At the PBE level, a Sc dopant on a Ca site (Sc_{Ca}) in cubic perovskite calcium tin oxide (space group Pm-3m) (on 1 of 8 sublattice sites) shows a substitution energy of 2.38 eV.

At the r²SCAN+rVV10 level, C substituting for N in willemite-II Si3N4 (space group I-43d) (1 in 16) (remark: doubtful: it includes the strain energy of another functional's geometry) shows a substitution energy of 3.33 eV.

According to revPBE, a Ni dopant on a Co site (Ni_{Co}) in a sheet of NbCoTe2 (on 1 of 8 sublattice sites) (remark: doubtful: it includes the strain energy of another functional's geometry) has a substitution energy of -0.37 eV.

At the PBEsol level, In substituting for Al in TiTaAlC (space group P-3m1) (1 in 8) shows a substitution energy of 0.34 eV.

At the MACE-MPA-0 (machine-learned potential) level, a Ge dopant on an As site (Ge_{As}) (3-fold site) in hexagonal ReFeAs (space group P-62m) (on 1 of 9 sublattice sites) shows a substitution energy of -0.29 eV.

According to PBE+D3(BJ), P substituting for Se (next to 3 Ta) in TaMoSe4 (space group P-6m2) (1 in 16) has a substitution energy of 1.35 eV.

According to PBE, an In dopant on a Si site (In_{Si}) (site 4 of 8) in triclinic GeSi2 (space group P1) (on 1 of 16 sublattice sites) has a substitution energy of 1.11 eV.

According to PBEsol, a Sn dopant on a Ga site (Sn_{Ga}) (site 2 of 3) in rhombohedral Ga5AlN5P (space group R3) (on 1 of 10 sublattice sites) has a substitution energy of 2.70 eV.

At the MACE-MPA-0+D3(BJ) (machine-learned potential) level, a Nb dopant on a Mo site (Nb_{Mo}) in triclinic W2MoS6 (space group P1) (on 1 of 4 sublattice sites) shows a substitution energy of -0.35 eV.

According to PBEsol, a Ge dopant on a P site (Ge_{P}) in monoclinic InGa2PAs2 (space group Cm) (on 1 of 5 sublattice sites) (remark: doubtful) has a substitution energy of 1.32 eV.

According to SCAN, Sb substituting for S in pyrite-type CdS2 (space group Pa-3) (1 in 16) (remark: doubtful: it includes the strain energy of another functional's geometry) has a substitution energy of 1.55 eV.

At the PBEsol level, a N dopant on a P site (N_{P}) in tetragonal Al2PAs (space group P-4m2) (on 1 of 8 sublattice sites) (remark: doubtful) shows a substitution energy of -0.23 eV.

At the PET-OMAD-S (machine-learned potential) level, As substituting for Ge (site 4 of 4) in SiGe (space group P1) (1 in 16) shows a substitution energy of 0.39 eV.

According to PBE, a Zn dopant on a Cd site (Zn_{Cd}) (site 4 of 5) in trigonal MgCd5Te6 (space group P3m1) (on 1 of 15 sublattice sites) (remark: doubtful: it includes the strain energy of another functional's geometry) has a substitution energy of 0.05 eV.

At the LAK level, a Nb dopant on a W site (Nb_{W}) in hexagonal tungsten mononitride (space group P-6m2) (on 1 of 18 sublattice sites) (remark: doubtful: it includes the strain energy of another functional's geometry) shows a substitution energy of -2.22 eV.

At the r²SCAN+D3(BJ) level, a Se dopant on an As site (Se_{As}) (site 2 of 3) in monoclinic Ga4AlP2As3 (space group Cm) (on 1 of 9 sublattice sites) (remark: doubtful: it includes the strain energy of another functional's geometry) shows a substitution energy of 0.70 eV.

At the r²SCAN+rVV10 level, a Si dopant on an In site (Si_{In}) in trigonal InGaNAs (space group P3m1) (on 1 of 9 sublattice sites) (remark: doubtful: it includes the strain energy of another functional's geometry) shows a substitution energy of -1.13 eV.

According to PBEsol, a Se dopant on a S site (Se_{S}) in galena (lead sulphide) (space group Fm-3m) (on 1 of 16 sublattice sites) has a substitution energy of 0.08 eV.

According to PBE, a Zr dopant on a Hf site (Zr_{Hf}) in rock-salt hafnium monocarbide (on 1 of 16 sublattice sites) has a substitution energy of 0.09 eV.

According to MACE-MPA-0 (machine-learned potential), a Sb dopant on a Si site (Sb_{Si}) in tetragonal Ge2SiC (space group P-4m2) (on 1 of 8 sublattice sites) (remark: doubtful: it relaxed to a cell whose proportions differ from the given one's by over 8%) has a substitution energy of 0.61 eV.

According to LDA, an In dopant on a Zn site (In_{Zn}) in zinc metagermanate ilmenite (on 1 of 8 sublattice sites) (remark: doubtful: it includes the strain energy of another functional's geometry) has a substitution energy of 1.63 eV.

At the LDA level, an In dopant on a Tl site (In_{Tl}) in antiperovskite Y3TlC (on 1 of 8 sublattice sites) (remark: doubtful: it includes the strain energy of another functional's geometry) shows a substitution energy of -0.07 eV.

At the PET-OMat-S (machine-learned potential) level, a Sn dopant on a Sc site (Sn_{Sc}) in rock-salt scandium mononitride (space group Fm-3m) (on 1 of 16 sublattice sites) shows a substitution energy of 4.89 eV.

According to TPSS, a Cl dopant on a B site (Cl_{B}) in AlB2-type yttrium diboride (doped at 1 in 16, biaxially strained by -1% in the (0001) plane) (remark: doubtful: it includes the strain energy of another functional's geometry) has a substitution energy of 0.90 eV.

According to r²SCAN, a Ta dopant on a Mo site (Ta_{Mo}) in tetragonal WMoO6 (space group P4/nmm) (on 1 of 4 sublattice sites) has a substitution energy of -1.47 eV.

At the LAK level, an As dopant on a S site (As_{S}) (site 2 of 2) in trigonal Mg3S2Se (space group P3m1) (on 1 of 8 sublattice sites) (remark: doubtful: it includes the strain energy of another functional's geometry) shows a substitution energy of 3.88 eV.

According to PET-OMAD-S (machine-learned potential), P substituting for Sb in zinc-blende GaSb (space group F-43m) (1 in 16) has a substitution energy of -0.27 eV.

At the PBEsol level, an Al dopant on an In site (Al_{In}) in orthorhombic Sc3InN4 (space group Pmmm) (on 1 of 4 sublattice sites) shows a substitution energy of -2.59 eV.

At the PBEsol+D3(BJ) level, a Pb dopant on an Ag site (Pb_{Ag}) in NaCl-type silver(I) chloride (on 1 of 16 sublattice sites) (remark: doubtful: it includes the strain energy of another functional's geometry) shows a substitution energy of 0.23 eV.

At the SevenNet-l3i5 (machine-learned potential) level, Mg substituting for Li in LiCaP (space group P31m) (1 in 9) shows a substitution energy of 0.22 eV.

At the PET-OMat-S (machine-learned potential) level, a Bi dopant on a W site (Bi_{W}) (site 2 of 2) in orthorhombic TaNbW2S8 (space group Pmm2) (on 1 of 4 sublattice sites) (remark: doubtful: it includes the strain energy of another functional's geometry) shows a substitution energy of 5.12 eV.

According to PBE+D3, C substituting for N in Ge2SiN4 (space group I-42d) (1 in 16) (remark: doubtful: it includes the strain energy of another functional's geometry) has a substitution energy of 2.44 eV.